Calculated properties

The ligand transfer F* + Al(CH3)3 → CH3* + AlF(CH3)2, which hands CH3 to a top Sn atom (originally bonded to 6 F) on SnF4(001) (1.65 nm² cell) was studied in r2SCAN+rVV10, where its r(C-Sn) at the TS, bond formed equals 3.13 Å, its r(Al-F) at the TS, bond formed equals 1.96 Å, its Al-C separation at the saddle point (bond broken in the reaction) equals 2.01 Å, its F-Sn separation at the saddle point (bond broken in the reaction) equals 1.96 Å and its lower bound on the imaginary-mode wavenumber of the transition state equals 130 cm^-1.